According to r²SCAN+rVV10, KPbScBr6 (P-31c, no. 163) has a ΔE(VB1–VB2) of 0.00 eV.
At the r2SCAN level, PbCdTeO6 (P-31c, no. 163) shows a ΔE(VB1–VB2) of 0.01 eV.
According to r²SCAN+rVV10, KTl2PaBr8 (P2/m, no. 10) has a ΔE(VB1–VB2) of 0.37 eV.
At the r²SCAN+U level, orthorhombic TmCoO3 shows a ΔE(VB1–VB2) of 0.00 eV.
According to r²SCAN+rVV10, Ba6SbAs2P (P21/c, no. 14) has a ΔE(VB1–VB2) of 0.00 eV.
At the r²SCAN+rVV10 level, TiBrCl3 (Pmn21, no. 31) shows a ΔE(VB1–VB2) of 0.16 eV.
At the r2SCAN level, Cs3SrCd2F9 (P-3m1, no. 164) shows a ΔE(VB1–VB2) of 0.00 eV.
According to r²SCAN+rVV10, Sr2SnSe3 (Immm, no. 71) has a ΔE(VB1–VB2) of 1.26 eV.
According to r²SCAN+rVV10, C8H12ClN3O3S (P21, no. 4) has a ΔE(VB1–VB2) of 0.00 eV.
At the r2SCAN level, Na3PdRh3O8 (R-3m) shows a ΔE(VB1–VB2) of 0.16 eV.
According to r2SCAN, Ca3Ga2P4 (C2/c, no. 15) has a ΔE(VB1–VB2) of 0.43 eV.
According to r2SCAN, Al2Te2O7 (C2/c, no. 15) has a ΔE(VB1–VB2) of 0.27 eV.